Within DFT-r2SCAN, Mg4Rh4Pd3P6 (space group Pm-3n) is found to have a mass per unit volume of 6.77 g/cm³, a decomposition energy ΔE_d (compound minus competing phases) of 58 meV/atom, a cohesion energy of 4.32 eV/atom and an electronic DOS g(E_F) of 0.42 per eV per atom.

LiTaN2 (space group I41/amd) was studied in DFT-r2SCAN, where its mass per unit volume equals 8.92 g/cm³, its decomposition energy ΔE_d (compound minus competing phases) equals -92 meV/atom and its cohesion energy equals 6.05 eV/atom.

Within DFT-r2SCAN, NbICl (space group F-43m, No. 216) is found to have a mass per unit volume of 5.56 g/cm³, a decomposition energy ΔE_d (compound minus competing phases) of 102 meV/atom and a cohesion energy of 3.96 eV/atom.

PbLa2F2 (space group P-3m1) was studied in DFT-r2SCAN, where its mass per unit volume equals 6.94 g/cm³, its decomposition energy ΔE_d (compound minus competing phases) equals 182 meV/atom and its cohesion energy equals 5.11 eV/atom.

Within DFT-r2SCAN, LaLu2Cu4 (space group Immm) is found to have a mass per unit volume of 8.74 g/cm³, a decomposition energy ΔE_d (compound minus competing phases) of 32 meV/atom, a cohesion energy of 4.23 eV/atom and an electronic DOS g(E_F) of 0.68 per eV per atom.

Within DFT-r2SCAN, CeCo2Ge2 (space group I4/mmm, No. 139) is found to have a mass per unit volume of 8.10 g/cm³, a decomposition energy ΔE_d (compound minus competing phases) of -33 meV/atom, a cohesion energy of 4.78 eV/atom and an electronic DOS g(E_F) of 0.78 per eV per atom.

Within DFT-r2SCAN, Ni24Si8C (space group P4/mmm) (no spin) is found to have a mass per unit volume of 8.01 g/cm³, a cohesion energy of 5.08 eV/atom and an electronic DOS g(E_F) of 0.47 per eV per atom.

Within DFT-r2SCAN, Pb6O(BO3)3Br (space group Pbcm, No. 57) is found to have a mass per unit volume of 7.28 g/cm³, a decomposition energy ΔE_d (compound minus competing phases) of 0 meV/atom and a cohesion energy of 5.06 eV/atom.

V5Ge3 (space group I4/mcm) was studied in DFT-r2SCAN, where its mass per unit volume equals 7.09 g/cm³, its decomposition energy ΔE_d (compound minus competing phases) equals -35 meV/atom, its cohesion energy equals 4.80 eV/atom and its electronic DOS g(E_F) equals 0.34 per eV per atom.

BaAgGe (space group P63/mmc, No. 194) was studied in DFT-PBE, where its mass per unit volume equals 5.98 g/cm³, its decomposition energy ΔE_d (compound minus competing phases) equals 57 meV/atom, its cohesion energy equals 3.12 eV/atom and its electronic DOS g(E_F) equals 0.99 per eV per atom.

Within r2SCAN+rVV10, GdSeI (space group Pmmn, No. 59) is found to have a mass per unit volume of 5.59 g/cm³, a decomposition energy ΔE_d (compound minus competing phases) of 7 meV/atom and a cohesion energy of 4.72 eV/atom.

LuBiO4 (space group Cmmm, No. 65) was studied in r2SCAN+rVV10, where its mass per unit volume equals 9.01 g/cm³, its decomposition energy ΔE_d (compound minus competing phases) equals 43 meV/atom and its cohesion energy equals 5.30 eV/atom.

TmB2C2 (space group P4/mbm, No. 127) was studied in DFT-r2SCAN, where its mass per unit volume equals 7.29 g/cm³, its decomposition energy ΔE_d (compound minus competing phases) equals -9 meV/atom and its electronic DOS g(E_F) equals 0.17 per eV per atom.

Within rev-vdW-DF2, ThTe3 (space group Cmcm) is found to have a mass per unit volume of 8.06 g/cm³, a decomposition energy ΔE_d (compound minus competing phases) of -2 meV/atom and an electronic DOS g(E_F) of 0.35 per eV per atom. In experiments on ThTe3 (ZrSe3 type, monoclinic, P21/m), the density is 7.44 g/cm³ (X-ray density, X-ray diffraction).

Within r2SCAN+rVV10, Cd2Sb2O7 (space group Fd-3m, No. 227) is found to have a mass per unit volume of 7.12 g/cm³, a decomposition energy ΔE_d (compound minus competing phases) of -56 meV/atom and a cohesion energy of 4.17 eV/atom.

YAlO3 (space group Imma, No. 74) was studied in r2SCAN+rVV10, where its mass per unit volume equals 5.42 g/cm³ and its cohesion energy equals 7.00 eV/atom. Experimentally, YAlO3 (Pnma) has a density of 5.37 g/cm³ (298 K, Ce-activated).